Simulation summary

indium(I) selenide (In2Se) (P-3m1, trigonal) / r2SCAN / density: 6.221 g cm⁻³ / mean nearest-neighbour distance: 2.948 Å / c lattice constant: 5.554 Å / mean distance d_avg of the 6 nearest atoms from the Se site: 2.948 Å [measured: In2Se (phase not stated): density 6.17 g/cm³]
HfAsN (P4/nmm, tetragonal) / PBEsol / density of states N(E) averaged over approximately EF ± 0.2 eV: 0.108 states/eV per atom
Ti3TaGa2C2 (P3m1, trigonal) / PBEsol / C33: 286.0 GPa / C44: 124.7 GPa / Poisson's ratio (Hill): 0.208 / polycrystalline longitudinal sound velocity: 6.592 km/s / transverse sound velocity vt of the polycrystalline aggregate: 4.001 km/s / Debye characteristic temperature from elastic data: 553.2 K
ordered Mo3Ge0.5Si0.5 (Pm-3, cubic) / PBEsol / formation enthalpy: -0.29 eV per atom
In3AlP3As (Amm2) / DSH / computed electronic band gap: 1.79 eV
TeAsCl (P63mc, hexagonal), +2.4% uniaxial strain along [1-100] / PET-MAD-S 1.6+D3(BJ) (machine-learned potential) / lowest optical phonon frequency at Γ (imaginary shown as negative): 27.10 cm^-1
SrCa2F6 (P-31m, trigonal) / PET-OMat-S (machine-learned potential) / lowest optical phonon frequency at Γ (imaginary shown as negative): 86.98 cm^-1
Rb2Li2CaZnSe4 (C222) / r²SCAN+D3(BJ)-ATM / direction-averaged hole mass mh (harmonic mean): 0.967 m0
Mg2Co3In (Cmmm, orthorhombic) / PBEsol / incompressibility: 118 GPa
VSn3S5Se3 (Pm) / HSE06 / density of states N(E) averaged over approximately EF ± 0.4 eV: 0.062 states/eV per atom / spin polarisation near the Fermi level: 31.26 % / largest on-site spin moment: 1.192 μ_B
Y6O (P-31m, trigonal) / SevenNet-l3i5 (machine-learned potential) / C44: 3.57 GPa / Poisson's ratio (Hill): 0.399 / polycrystalline longitudinal sound velocity: 3.103 km/s / transverse sound velocity vt of the polycrystalline aggregate: 1.271 km/s / Debye characteristic temperature from elastic data: 142.9 K
ordered In0.25Al0.5Ga0.25P0.5Sb0.5 (Pm, monoclinic), on the lattice of InAl2GaAs2Sb2 / HSE06 / computed electronic band gap: 0.69 eV